Calculated properties

1. 4H-SiC (P6₃mc, #186), oxygen-boron pair (O_C–B_Si), 4H, q = +1, Cs symmetry: DFT-r2SCAN mean B–C distance (defect B to 3 C neighbours) 1.636 angstrom, mean O–Si distance (defect O to 3 Si neighbours) 1.850 angstrom, net μ_spin 0 μB